Formula	Symmetry	Method	Remark	Excess enthalpy over a mechanical mixture of R3̄m CaAgTeI and R3̄m CaAgTeCl [meV per atom]
Ag₂Ca₂ClITe₂	C2/m	r2SCAN+D3(BJ)	doubtful: the cell and its end members may not have kept one structure	10.01